Simulation summary

| Compound | Space group | System | Theory | Result |
|---|---|---|---|---|
| Zr3Ru4Sn | R-3m | - | r2SCAN | ΔE(VB1–VB2) 0.02 eV |
| BiSbCl6 | P1 | 121Sb Mössbauer spectrum | r2SCAN+rVV10 | δ(Sb) relative to InSb -7.08 mm/s; Sb Mössbauer quadrupole coupling constant e²qQ 9.37 mm/s; electric field gradient (EFG) V_zz at antimony nuclei -21.4 ×10²¹ V/m²; Sb-site field-gradient asymmetry parameter 0.35 |
| Mg30ZnTiO32 | P4/mmm | - | HSE06 | calculated band gap 1.83 eV |
| Hf3CuBi | C2/m | - | r2SCAN | 5d-projected electron count per Hf site in the occupied bands 3.1; occupied Hf 5d band center relative to the Fermi level -1.83 eV; 3d-projected electron count per Cu site in the occupied bands 9.5; occupied Cu 3d band center relative to the Fermi level -3.95 eV; 6s-projected electron count per Bi site in the occupied bands 1.6; occupied Bi 6s band center relative to the Fermi level -11.69 eV |
| SrAg2In3 | C2/m | - | r2SCAN | electronic DOS at the Fermi energy 0.33 per eV per atom |
| Ag5AuCl12 | P-1 | - | r2SCAN+rVV10 | magnetic moment per atom 0.00 μB per atom |
| Sc3HfZr4 | Pmn2_1 | - | r2SCAN | shear elastic modulus 43.1 GPa; Young's modulus 110 GPa; Poisson ratio 0.27; theoretical density 5.96 g/cm³; hydrostatic bulk modulus 80.2 GPa; universal anisotropy 0.03 |
| Mg2Ag3In | Cmmm | - | r2SCAN | nearest-neighbour bond length d(Mg–Ag) 2.84 Å; nearest-neighbour bond length d(Ag–In) 2.90 Å |
| Ba3CaLa2Cu6O13 | Cm | - | r2SCAN | volume 14.2 Å³ per atom |
| CsHgTe2 | Cccm | - | r2SCAN+rVV10 | nearest-neighbour bond length d(Hg–Te) 2.86 Å; nearest-neighbour bond length d(Cs–Te) 3.85 Å |
| LaRh2Al2 | I4/mmm | - | r2SCAN | shear elastic modulus 40.2 GPa; Young's modulus 108 GPa; Poisson ratio 0.34; theoretical density 6.99 g/cm³; hydrostatic bulk modulus 116 GPa; universal anisotropy 0.14 |
| Mg3In4Sn | C2/m | - | r2SCAN | colour parameter L* 92; CIELAB red-green coordinate a* 1; b* coordinate in CIELAB colour space 3; metric chroma C*_ab 4 |
| Ca3LaMg4 | P4/mmm | - | r2SCAN | mean net atomic charge of Ca from Bader analysis 1.20 e; mean net atomic charge of La from Bader analysis 0.67 e; mean net atomic charge of Mg from Bader analysis -1.07 e |
| Ba2Cu2Zn3 | C2/m | - | r2SCAN | elastic constant C46 7.5 GPa |
| FeCo6Ga3 | P2_1/m | - | r2SCAN | magnetic moment per atom 1.12 μB per atom |
| AgPuTe2 | P-421m | - | r2SCAN+rVV10 shifted to the HSE06 gap | index of refraction at 589 nm for light polarized perpendicular to the c-axis 3.30; refractive index n_c at 589 nm 2.88 |
| C6H9ClN2O6P2 | P-1 | - | r2SCAN+rVV10 shifted to the HSE06 gap | static index of refraction (electronic only) 1.75; ion-clamped dielectric constant 3.05; index of refraction at 589 nm 1.79; Δn(λ → ∞) 0.298; 589 nm birefringence 0.362; Abbe coefficient 18 |
| ZrMoSi | I4/mmm | - | r2SCAN | reflectance at 450 nm 52 %; reflectance at 550 nm 59 %; reflectance at 633 nm 59 %; reflectance at 650 nm 60 % |
| SrPd3Al2 | P6/mmm | - | r2SCAN | real part of the dielectric constant at a wavelength of 633 nm -15; imaginary permittivity ε″ at 633 nm 12 |
| AgAlTeS | Cc | - | r2SCAN+rVV10 | 4d-projected electron count per Ag site in the occupied bands 9.9; mean energy of the filled silver 4d states measured from the valence band edge -3.34 eV; 3p-projected electron count per Al site in the occupied bands 1.7; 5s-projected electron count per Te site in the occupied bands 1.7; mean energy of the filled tellurium 5s states measured from the valence band edge -11.04 eV; 5p-projected electron count per Te site in the occupied bands 4.6 |
| Nb4MoMn5 | P4/mmm | - | r2SCAN | mean net atomic charge of Nb from Bader analysis 0.66 e; mean net atomic charge of Mo from Bader analysis -0.09 e; mean net atomic charge of Mn from Bader analysis -0.51 e |
| AgSn2Sb | R-3m | - | r2SCAN+rVV10 | 5s-projected electron count per Sb site in the occupied bands 1.7; occupied Sb 5s band center relative to the Fermi level -9.16 eV; 5p-projected electron count per Sb site in the occupied bands 3.3; occupied Sb 5p band center relative to the Fermi level -3.07 eV |
| Ta3GaSi | Cmmm | - | r2SCAN | (ρλ)_max (worst transport axis) 25.3 ×10⁻¹⁶ Ω m² |
| AgCuF4 | P2_1/c | - | r2SCAN shifted to the HSE06 gap | calculated excess of the optical onset over the energy gap 0.11 eV; direct absorption edge (α = 10 μm⁻¹) 2.28 eV; direct optical absorption coefficient α at λ = 589 nm 0.00 per μm; ideal solar conversion efficiency of a 0.5 micron thick PV cell without phonon-assisted absorption 16.0 % |